crystal, space group, method, average distance from Ni to its 4 nearest neighbors [Å]
Ni5PtSi3, "Amm2, no. 38", GGA-PBEsol, 2.372
La4CuNiO8, "Cmmm, no. 65", GGA-PBEsol, 1.919